Computed values

Na8Li(CN2)3(N3)3 (space group Pm-3m) by DFT (r2SCAN) -> total magnetic moment per atom 0.00 μ_B/atom